alpha-quartz SiO$_2$ in P3$_2$21, #154, S$_{O}$-Sn$_{Si}$ pair, net spin 0 μB at charge 0 and 1 μB at charge -1 / DFT-r2SCAN (remark: one vibration describes it poorly; such values missed their lab check) / Huang Rhys factor (charge 0, from the geometry of charge -1) 78 / effective phonon energy (charge 0, along the 0/-1 configuration coordinate) 19 meV / Huang Rhys factor (charge -1, from the geometry of charge 0) 57 / effective phonon energy (charge -1, along the 0/-1 configuration coordinate) 24 meV / emission width at 0 K (hole capture at charge -1) 0.59 eV
monoclinic HfO$_2$ in P2$_1$/c, #14, Si$_{Hf}$-H$_{i}$ pair, net spin 0 μB at charge +1 and 1 μB at charge 0 / DD-r2SCAN (remark: one charge is never the lowest (negative U); one vibration describes it poorly; such values missed their lab check) / Huang Rhys factor (charge +1, from the geometry of charge 0) 53 / effective phonon energy (charge +1, along the +1/0 configuration coordinate) 57 meV / effective phonon energy (charge 0, along the +1/0 configuration coordinate) 31 meV
ZB GaAs, S$_{As}$-V$_{As}$ pair, net spin 0 μB at charge 0 and 1 μB at charge -1 / DFT-HSE06 (remark: the same atoms are lower as another defect; it has rearranged away from the named sites; one vibration describes it poorly; such values missed their lab check) / Huang Rhys factor (charge 0, from the geometry of charge -1) 54 / effective phonon energy (charge 0, along the 0/-1 configuration coordinate) 10 meV / Huang Rhys factor (charge -1, from the geometry of charge 0) 82 / effective phonon energy (charge -1, along the 0/-1 configuration coordinate) 9 meV / emission width at 0 K (hole capture at charge -1) 0.08 eV